- Hf6N5 [C2/m, No. 12], Hf_{i} (q = 0), 33-atom supercell: DFT-PBEsol N(E) within ~0.4 eV of EF 0.364 states/eV per atom
- Cr7Fe [R-3m, No. 166], Cu_{Fe}, 1 in every 4 substituted: DFT-PBEsol (remark: doubtful: the cells may be in different spin or electronic states, so their differences needn't come from the stated change) N(E) within ~0.4 eV of EF 0.943 states/eV per atom, spin polarisation of the electronic states near the Fermi level 5.64 %, total magnetization of the cell 3.007 Bohr magnetons, highest spin moment of any atom 1.629 Bohr magnetons
- Sc4RhPd2In [R-3m, No. 166], In_{Pd} (q = 0), 32-atom supercell: EV93 N(E) within ~0.4 eV of EF 0.674 states/eV per atom
- Ni11AsSi4 [Amm2, No. 38], dopants close together: hybrid DFT (HSE06) N(E) within ~0.4 eV of EF 0.441 states/eV per atom